Simulation summary

Calculations on CH2N adsorbed on Ru(10-15) with RPBE//rev-vdW-DF2 (remark: the same calculation in rev-vdW-DF2 missed its lab check) yield a formation energy (against CH4(g), NH3(g) and H2(g)) of 1.40 eV.

Calculations on NH2NH on Cl/Mo(110) at an Cl precoverage of 8.9 atoms/nm² (supercell area of 1.12 nm²) with optB88-vdW//rev-vdW-DF2 (remark: the same calculation in rev-vdW-DF2 missed its lab check on clean surfaces; the layer rearranges into a higher form than its reference, and a lower one may exist) yield a formation energy (against NH3(g) and H2(g)) of 1.15 eV and a change in adsorption energy from the clean surface (positive if weaker) of 1.55 eV.

With rev-vdW-DF2, we obtain for CCC adsorbed on the Rh (211) facet (remark: this method missed its lab check) a formation energy (against CH4(g) and H2(g)) of 4.35 eV.

With DFT (r2SCAN), we obtain for the N_O defect in amorphous InGaZnO4 with a low mass density of 5.53 g cm⁻³ (O site with Zn–O = 1.96 Å and In–O = 2.05, 2.07 Å before defect formation, EF = E_CBM, chemical potentials from ½N2 and ½O2) (remark: a learned potential made the glass; not checked against measurements, and a related check on crystals missed; one site in one model; includes a lasting rearrangement of the glass; the holes would rather be in the valence band) a formation energy (charge +1) of 5.72 eV.

Calculations on H* on Ir(111) with rev-vdW-DF2 (remark: this method missed its lab check) yield a formation energy (against H2(g)) of -0.50 eV.

With optB88-vdW//rev-vdW-DF2, we obtain for Rh(C2H4)Cl2 adsorbed on Al/Rh-terminated RhAl(110) (remark: the same calculation in rev-vdW-DF2 missed its lab check; some starts fell apart, so it may be short-lived) a formation energy (against Rh(s), CH4(g), HCl(g) and H2(g)) of -0.14 eV.